Compound & Symmetry & System & Functional & Result & expt. \\
\hline
tetragonal Ni$_2$Cu$_2$Al & I4/mmm & (001)-plane biaxial strain: +2%, cell clamped out of plane & r2SCAN+rVV10 & density of states within about 0.2 eV of the Fermi level 0.439 states/eV per atom; energy relative to the unstrained cell 10.25 meV/atom; mean in-plane stress, positive in tension 6.974 GPa & - \\
Sc4Au3In & R-3m & +1% biaxial strain in the (10-10) plane & hybrid DFT (HSE06) & density of states within about 0.2 eV of the Fermi level 0.507 states/eV per atom; energy relative to the unstrained cell 1.967 meV/atom; mean in-plane stress, positive in tension 1.573 GPa & - \\
cubic elemental potassium & Im-3m & (001) biaxial strain, ε = +2% & DFT (r2SCAN) & density of states within about 0.2 eV of the Fermi level 0.713 states/eV per atom; mean Fermi velocity 8.867 10⁵ m/s; Drude plasma energy (mean over directions) 4.228 eV; Drude plasma energy (in the basal plane) 4.227 eV; Drude plasma energy (along c) 4.231 eV; resistivity times mean free path, ρλ (mean over directions) 23.04 10⁻¹⁶ Ω m² & unstrained K (Im-3m): plasma energy = 3.94 eV (from optical plasma edge, core polarisation neglected), plasma energy = 3.84 eV (300 K, extrapolated from infrared, Drude fit from infrared); unstrained K (bcc, Im-3m): plasma energy = 3.72 eV (optical) \\
hexagonal V$_4$AgCuC$_2$ & P-6m2 & - & SOGGA11 & density of states within about 0.2 eV of the Fermi level 0.793 states/eV per atom & - \\
orthorhombic CaAg$_4$P$_2$ & Cmmm & external pressure of 2.5 GPa & TPSS & density of states within about 0.2 eV of the Fermi level 0.251 states/eV per atom & - \\
orthorhombic TiRu$_2$RhAl$_2$ & Cmmm & uniaxial [010] strain of +2.4% & r2SCAN+SOC & density of states within about 0.2 eV of the Fermi level 0.356 states/eV per atom; energy relative to the unstrained cell 6.941 meV/atom; uniaxial stress, positive in tension 6.826 GPa & - \\
cubic RhPdCuAl & F-43m & (111)-plane biaxial strain: +3%, cell clamped out of plane & WC & density of states within about 0.2 eV of the Fermi level 0.291 states/eV per atom; mean Fermi velocity 6.088 10⁵ m/s & - \\
tetragonal MgZr$_2$Rh & P4mm & - & MS-B86bl & density of states within about 0.2 eV of the Fermi level 0.500 states/eV per atom; mean Fermi velocity 3.917 10⁵ m/s & - \\